DFT results

SrCaAu<sub>2</sub>Ga<sub>2</sub> (P-3m1, no. 164), -1.5% uniaxial strain along [1-100] | GGA-PBEsol | DOS near E<sub>F</sub> (about ±0.2 eV) 0.552 states/eV per atom | E<sub>strain</sub> 2.005 meV/atom | uniaxial tensile stress (negative in compression) -1.656 GPa
B19 TiPd | DFT-LDA | lowest optical-branch frequency at the BZ center (negative for an imaginary mode) 75.66 cm^-1